Calculated properties

hybrid DFT (HSE06) run on Cl₄I₂K₂Zr in I4/mmm, #139 finished: computed VBM–CBM gap = 3.6 eV
r²SCAN+rVV10 run on C₂H₈Cl₃CuN in P-1, #2 finished: magnetic moment = 0.0 μ_B/atom
DFT (r2SCAN) run on IrSn3Ge in C2/m finished: interband imaginary permittivity ε″ at 3 eV = 22, interband imaginary permittivity ε″ at 5 eV = 9.0
DFT (r2SCAN) run on BaWN3 in P2 finished: computed VBM–CBM gap = 1.2 eV